First-principles data

Task: estimate the DFT (PBEsol) result for MgZnSiAl2 [I4mm] (+1% uniaxial strain along [110]).
Answer: V/N 17.7 Å^3/atom

Task: estimate the HSE12 result for GdAgSe2 [I41md].
Answer: calculated band gap 1.73 eV

Q: What does r2SCAN+D3(BJ) give for C6H6INO [P21] (remark: doubtful)?
A: The effective mass of electrons is 4.81 m_0.

Task: estimate the r2SCAN+rVV10 result for TiSn₄S₁₀ [P3̄m1] (remark: doubtful: it includes the strain energy of another functional's geometry).
Answer: enthalpy of formation -0.76 eV atom⁻¹